Crystal & Case & Method & Remark & Result \\
\hline
bare Mo(110) surface & reaction MoO2Cl2 → MoO2Cl* + Cl*, 1.12 nm² cell & r²SCAN+rVV10 & not checked against measurements; other bonds change too & adsorbed-product state energy with respect to the isolated reactants (with annealing of the surface) -5.98 eV \\
H loss from cyclo[CCHCHCHCHCH]* to the surface, giving cyclo[CCCHCHCHCH]* + H*, on Ru(10-11) & - & rev-vdW-DF2 & not checked against measurements & energy change of the surface reaction, each species adsorbed on its own -0.23 eV \\
SiO2(101) surface in the α-cristobalite phase with a silanol number of 4.9 OH/nm² (single silanols) & etch step (*CH2)SiF2(CH3) + HF(g) + NH3(g) → *CH3 + NH3(g) + SiF3(CH3)(g) (HF breaking the last Si-C back bond, with NH3 as the proton's relay), 1.63 nm² cell & RPBE//r²SCAN+rVV10 & not checked against measurements & relative energy of the separated products (separated reactants = 0) -1.48 eV; reaction energy from separated reactants to adsorbed products -1.68 eV; energy required to desorb both gaseous products 0.20 eV \\